{"compound": "Ba3SrCa2Pd3Ag3", "space_group": "C2", "method": "r²SCAN", "mean distance from Sr to its 7 nearest neighbours [Å]": 3.322, "mean distance from Ca to its 7 nearest neighbours [Å]": 3.260}
{"compound": "Ba3SrCu4O8", "space_group": "Cm", "method": "PBEsol", "mean distance from Sr to its 7 nearest neighbours [Å]": 2.682, "mean distance from Ba to its 7 nearest neighbours [Å]": 2.723}
{"compound": "Ba3Sr2CaPd3Ag3", "space_group": "C2", "method": "r²SCAN", "mean distance from Sr to its 7 nearest neighbours [Å]": 3.332, "mean distance from Ca to its 7 nearest neighbours [Å]": 3.274}